DFT results

[WC] TiSnGe2O8 [Immm] (remark: doubtful: it includes the strain energy of another functional's geometry): enthalpy of mixing ΔH_mix from the Cmmm end members SnGeO4 and TiGeO4 = 19.31 meV atom⁻¹